Calculated properties

crystal, system, functional, remark, peak restoring force on F [eV/Å], F rise at F_max [Å], angle between the flight direction and the surface normal as the F comes clear [°], kinetic energy of F parallel to the surface at the moment of escape [eV], total kinetic energy of the slab atoms at the moment the F comes clear [eV], greatest atomic displacement in the substrate at the instant the recoiling F escapes [Å]
F-modified Al(111) (21.8 F nm⁻² added to the bare surface), "recoil ejection of F from the surface, kick along the outward normal to the F atom, which has 2 F-Al bonds to the surface and is outermost, 0.83 nm² cell at 0 K, one trajectory after a recoil of 9.782 eV", r2SCAN molecular dynamics, the fragment may still share charge with the slab where its flight was stopped, 4.25, 0.80, 9, 0.05, 1.05, 0.72